Task: estimate the r2SCAN result for AgHg4F10 (C2/m).
Answer: Vzz at the Ag nucleus 17.3 ×10²¹ V/m² and EFG asymmetry parameter η at the Ag site 0.37

Q: What does r2SCAN give for Ba3Bi2ThO9 (#164)?
A: The Vzz at the Bi nucleus is -2.65 ×10²¹ V/m², the EFG asymmetry parameter η at the Bi site is 0.00, the magnitude of CQ(Bi) is 27.0 MHz, the highest pure quadrupole resonance frequency of bismuth is 4.50 MHz, the Vzz at the Th nucleus is -6.70 ×10²¹ V/m² and the EFG asymmetry parameter η at the Th site is 0.00.